DFT results

According to HSE12s, NiCu5Al4 (P3m1) (remark: doubtful: the cells may be in different spin or electronic states, so their differences needn't come from the stated change) has a D(E) averaged from about 0.4 eV below to about 0.4 eV above E_F of 0.324 states/eV per atom.
At the DFT (r2SCAN) level, the (11-20) surface of SrAg2Te2 (P-3m1) (6.9 Å film) shows an ionization energy of 4.48 eV.
According to BEEF-vdW, monoclinic O2RbSb (C2/c) (remark: doubtful: it includes the strain energy of another functional's geometry) has a ΔE_f of -1.57 eV per atom.
According to hybrid DFT (HSE06), monoclinic ordered Mg0.625Zn0.375O (Pm) has a calculated largest spacing between adjacent energy levels near the Fermi level of 4.410 eV and a calculated HOMO-LUMO energy gap ΔE_HL of 4.410 eV.
At the DFT-PBEsol level, tetragonal CdCs2GeTe4 (I-42m) shows a calculated E_gap of 0.59 eV.
According to hybrid DFT (HSE06), hexagonal CScSnZr (11-20) (P-6m2) (6.7 Å film) has a D(E) averaged from about 0.2 eV below to about 0.2 eV above E_F of 0.413 states/eV per atom.
According to r2SCAN+SOC, cubic BiPtS (001) (P2_13) (12.6 Å film) has a D(E) averaged from about 0.2 eV below to about 0.2 eV above E_F of 0.249 states/eV per atom.
At the PBEsol+DMFT level, cubic AsCr6Ga (Pm-3) shows a maximum dynamically screened moment of a d shell in the paramagnetic state of 0.198 μ_B and a largest instantaneous d-electron local moment of 1.972 μ_B.
At the DFT-PBEsol level, monoclinic Ag2Co2Cu3 (100) (C2/m) (8.5 Å film) shows a magnetic moment per atom of 0.51 Bohr magnetons per atom.
According to hybrid DFT (HSE06), tetragonal AuCl6Cs2Cu (I4/mmm) has a threshold energy for strong absorption (10 per micrometer) of 1.510 eV, an index of refraction at 589 nm of 1.299, an index of refraction at 193 nm of 1.611 and a k (193 nm) of 0.279.
According to hybrid DFT (HSE06), cubic IrMoTaTi (110) (F-43m) (4.4 Å film) has a calculated E_gap of 0.00 eV.
According to DFT (LDA), cubic MnRhSb (110) (F-43m) (10.6 Å film) has a D(E) averaged from about 0.2 eV below to about 0.2 eV above E_F of 0.711 states/eV per atom, a spin polarization near the Fermi level of 0.73 % and a maximum local spin moment of 3.732 μ_B.